DFT results

non-crystalline Ga-Zn oxide of metal composition Ga:Zn = 2:1, O atom (bonded to 2 Ga and 2 Zn; 2.98 Å from the defect) at an O vacancy (charge +2; the missing O was bonded to 3 Ga; nearest metals Ga at 2.1 Å, Ga at 2.1 Å, Ga at 2.6 Å, Ga at 2.8 Å and Zn at 2.9 Å) by r2SCAN meta-GGA (remark: not checked against measurements; a learned potential made the glass; without the cell's charged background, about 0.2 eV higher per unit of positive charge; with the core hole its sign may differ) => initial-state oxygen 1s core-electron binding energy minus its mean value in the film without defects 0.49 eV, initial-state oxygen 1s core-electron binding energy minus that of the same atom without the defect 0.22 eV
amorphous multicomponent oxide with In, Ga and Zn cations in a mole ratio of 3:2:1, O atom (bonded to 2 In and 1 Ga; 2.69 Å from the defect) at interstitial H (charge +1; as a hydroxyl; nearest metals Ga at 2.5 Å, In at 2.6 Å, Ga at 2.6 Å, In at 2.7 Å and In at 2.8 Å) by HSE06 on r2SCAN geometries (remark: such values missed their lab check; a learned potential made the glass) => ¹⁷O C_Q 5.04 MHz
the gas-phase ion-pair formation e⁻ + SnMe(NMe2) → SnMe⁻ + NMe2⁺ (rearranged) + e⁻ by PBE0-D3(BJ)//ωB97X-D3(BJ) (remark: not checked against measurements) => thermodynamic threshold (T = 0 K) 7.56 eV
baddeleyite (zirconium dioxide), Co(Zr), charge -2, spin 3/2, about C1 symmetry, nucleus: Zr with 7 O at 1.97 to 2.34 Å, 3.85 Å from the atom with the most spin by HSE06 hybrid DFT => net spin within the atom's Voronoi cell 0.005 electrons, Ns↑ − Ns↓ in the atom's PAW sphere 0.001 electrons, d-projected spin magnetization within the atom's PAW sphere 0.004 electrons
geminal-silanol-terminated α-quartz SiO2(0001) (9.7 OH nm⁻²), etch step (*O)2SiCl2 + HCl(g) → (*O)SiCl3 + *OH (HCl breaking the Si-O back bond), 1.44 nm² surface cell by HSE06-D3(BJ)//r2SCAN+rVV10 with a ωB97M-V cluster correction (remark: r2SCAN+rVV10 missed its lab check on barriers) => forward barrier from the adsorbed state 1.76 eV, barrier height relative to the separated reactants 1.50 eV, reverse barrier 0.54 eV, overall activation energy (maximum energy increase from any state to any subsequent state) 1.76 eV
hexagonal indium(III) nitride, Hf(In), defect charge +1, conc. 1E20 cm-3, w/o free-carrier scattering, directional avg. by HSE06 (partly with r2SCAN force constants) + T-matrix and Boltzmann transport (remark: the same calculation in r2SCAN missed its lab check on dopants that give free carriers) => LTC at room temperature with the defect modelled solely by its mass difference ΔM 92.3 W/(m·K)
the aqueous reaction Si(OH)(CH3)(OSiH3)2 + H2O2 → Si(OH)(OCH3)(OSiH3)2 + H2O, undissociated molecules at 1 mol/L in pure water, no explicit solvent by ωB97M-V/C-PCM//B3LYP-D4 (remark: checked against only a few measurements) => ΔrG(25 °C) -323.8 kJ mol⁻¹
AlH3(N(CH3)3) adsorbed on Mo(110) precovered with 2.3 acac per nm², 1.75 nm² cell, acac: acetylacetonate by rev-vdW-DF2 (remark: it may split as it lands; the layer has a lower arrangement that the search missed) => net QTAIM charge on the adsorbate 0.00 e, change in surface work function after adsorption -0.83 eV, highest harmonic vibrational frequency of the adsorbate 3062 cm^-1
non-crystalline Ga-Zn oxide of metal composition Ga:Zn = 1:2, Ga atom (bonded to 4 O; 3.97 Å from the defect) at an O vacancy holding one H (charge -1; as H on metal; the missing O was bonded to 3 Ga; nearest metals Ga at 1.5 Å, Ga at 1.9 Å, Ga at 2.0 Å, Zn at 2.5 Å and Zn at 3.4 Å) by LAK on r2SCAN geometries (remark: such values missed their lab check; a learned potential made the glass; it may ionize in a larger cell; metals trap two of the electrons, and in HSE06 such forms are almost never as stable as charge +1) => ⁷¹Ga C_Q 23.7 MHz
gas-phase dissociation Mo(CO)5(py)⁺ → Mo(CO)4(py) + CO⁺, py: pyridine by ωB97M-V//ωB97X-D3(BJ) (remark: not checked against measurements; far from the other functionals) => dissociation energy D_0 8.84 eV
Rh(CH2CHCH2)3 adsorbed on Rh(111) precovered with 3.8 N per nm², 1.57 nm² cell by r2SCAN+rVV10//rev-vdW-DF2 (remark: the same calculation in rev-vdW-DF2 missed its lab check on clean surfaces; the slab's lower magnetic state isn't used) => adsorption energy (negative values indicate binding) -1.83 eV
cubic carbon (space group Fd-3m), Fe(i), defect charge +1, spin magnetic moment 1 μB by r2SCAN + T-matrix (remark: not checked against measurements; leaves out scattering by the defect's spin or reorientation) => lowest resonance frequency of phonon scattering from scattering phase shifts, sharp and broad resonances alike 7.5 THz